compound & case & method & remark & Cu 2p3/2 core-level binding energy relative to E_F (calibrated against one experimental peak) [eV] & E_B(Cu 2p3/2) − E_B(substrate Cu 2p3/2) [eV] \\
\hline
clean Cu(111) & surface Cu atom (bonded to 9 Cu, and to Si of the adsorbate; level with the adsorbate-free surface's top heavy atom; Cu-Cu 2.49 to 2.56 Å, Cu-adsorbate Si 2.33 Å) beside reacted SiH3(NiPr2) (split into C6H16NSi (on Cu) and H (on Cu)), 1.14 nm⁻² coverage & RPBE ΔSCF on r2SCAN+rVV10 geometries & its lab check passed, but had no case like this; other products may be lower & 933.07 & 0.26 \\